BN$_2$SbSr$_3$ (121) [Pnma, No. 62] / r²SCAN+rVV10 / ionisation energy: 2.83 eV
Cd$_2$Cl$_6$Ru (001) [C2/m, No. 12] / r²SCAN+rVV10 / ionisation energy: 5.68 eV
La$_7$O$_{12}$Y (11-1) [C2/c, No. 15] / r²SCAN / ionisation energy: 4.93 eV
Y3Fe3Sc2O12 [Ia-3d], (110) surface / r²SCAN+U / ionisation energy: 4.30 eV
Zn2Ga2S5 [P21], (100) surface / r²SCAN / ionisation energy: 6.12 eV
Cs$_2$CuTe$_4$V (001) [Fddd, No. 70] / r²SCAN+rVV10 / ionisation energy: 3.97 eV
sodium lanthanum titanate (100) [Pmc2$_1$, No. 26] / r²SCAN / ionisation energy: 5.68 eV
barium metaniobate (10-11) [P-31m, No. 162] / r²SCAN / ionisation energy: 7.21 eV
O$_9$Sr$_4$Ta$_2$ (0001) [P-3c1, No. 165] / r²SCAN / ionisation energy: 2.72 eV
AlGe$_3$O$_9$Sc (10-3) [P-1, No. 2] / r²SCAN / ionisation energy: 7.48 eV
gallium mononitride (110) [Pm-3n, No. 223] / r²SCAN / ionisation energy: 5.75 eV [experimental value: GaN (P63mc): ionisation energy = 7.5 eV (p-type; sum of electron affinity and band gap)]
AgF$_5$Sn (100) [C2/c, No. 15] / r²SCAN / ionisation energy: 7.89 eV
O$_6$Sr$_2$TaTl (100) [P2$_1$/c, No. 14] / r²SCAN / ionisation energy: 6.24 eV
lanthanum sulfoiodide (100) [Pbca, No. 61] / r²SCAN / ionisation energy: 6.50 eV
BeC$_2$N$_4$Zn (110) [I-42d, No. 122] / r²SCAN / ionisation energy: 6.31 eV
AgC$_2$InO$_6$ (0001) [P6$_3$/m, No. 176] / r²SCAN+rVV10 / ionisation energy: 5.62 eV
Cu$_5$O$_3$Tl (0001) [P-3m1, No. 164] / r²SCAN+U+rVV10 / ionisation energy: 4.87 eV
Bi$_2$Mg$_5$Te$_2$ (110) [I-42d, No. 122] / r²SCAN+rVV10 / ionisation energy: 5.03 eV
N$_2$RbTa (001) [P4/nmm, No. 129] / r²SCAN+rVV10 / ionisation energy: 2.49 eV
CsLaTe$_2$ (0001) [R-3m, No. 166] / r²SCAN / ionisation energy: 2.18 eV
CdSb2O6 [P42/mnm], (100) surface / r²SCAN / ionisation energy: 8.29 eV
BaCu$_7$HgIn$_7$O$_{16}$ (120) [C2/m, No. 12] / r²SCAN / ionisation energy: 4.53 eV
BiClHgO$_2$ (010) [C2/c, No. 15] / r²SCAN+D4 / ionisation energy: 6.84 eV
S$_2$SeZn$_3$ (116) [I-4m2, No. 119] / r²SCAN / ionisation energy: 6.17 eV